{"formula": "CdZn2Te3", "sg": "C2221", "case": "Hg substituting for Zn (site 2 of 2), 1 in 8", "xc": "HSE06", "substitution energy [eV]": 0.68}
{"formula": "MgCN2", "sg": "R-3m, No. 166", "case": "As_N, 1 in 32", "xc": "HSE06", "remark": "doubtful: it includes the strain energy of another functional's geometry", "substitution energy [eV]": 4.36}